crystal & symmetry & theory & result \\
\hline
orthorhombic intermetallic Ag₃Pd₃Cd₂ & Fmmm, orthorhombic & DFT-r2SCAN & ρ 10.71 g/cm³; mean nearest-neighbour distance 2.821 Å; a-axis length 7.756 Å; b-axis lattice constant 8.198 Å; cell length c 8.467 Å; average distance between Ag and its 12 nearest neighbours 2.879 Å \\
monoclinic intermetallic Pt₂AgAuGa₄ & Pm, monoclinic & DFT-PBEsol & incompressibility 123 GPa \\